First-principles data

Si(100)-(2×1), with one NH2 and one H on each dimer, and every NH2 on the same side of the row, surface Si atom (bonded to N and 2 Si, and to N of the adsorbate; 1.2 Å below the adsorbate-free surface's top heavy atom) beside reacted NF3 (split into N (on Si) and 3 × F (on Si)), coverage 0.85 per nm² by r2SCAN on r2SCAN+rVV10 geometries (remark: other products may be lower) => ground-state Bader charge of Si 1.75 e, Q$_{Bader}$ of Si (final state, incl. core-hole charge) 0.85 e
cubic Y$_{2}$O$_{3}$, (O$_\text{i}$–Hf$_\text{Y}$) defect complex, charge 0, spin 1/2, on the Y site with 6 O at a mean 2.28 Å, about C1 symmetry, nucleus: Y with 7 O at 2.23 to 2.52 Å, 2.52 Å from the atom with the most spin by PBEsol on HSE06 geometries (remark: this charge is never the stable one; the isotropic part lacks core polarization) => isotropic HFCC of ⁸⁹Y 0.97 MHz, ⁸⁹Y dipolar hyperfine coupling constant T (A∥ = A$_{iso}$ + 2T) -1.26 MHz
the aqueous reaction SiF3(SiH2SiH3) + H2O → SiF3(OH) + Si2H6, undissociated molecules at 1 mol/L in pure water, no explicit solvent by r2SCAN-D4/SMD//B3LYP-D4 (remark: checked against only a few measurements) => Gibbs free energy of reaction at 25 °C -115.4 kJ mol⁻¹
clean Ir(111) surface, band of the symmetric C-H stretch of CH3 bonded to C (the higher in wavenumber of 2 such; one mode per cell) at the reacting site after the step ZnEt2 → ZnEt* + Et*, 1.0 nm² cell by DFT (PBEsol) (remark: such values missed their lab check in r2SCAN+rVV10; the product may have lower forms) => ω$_{harm}$ 2923 cm-1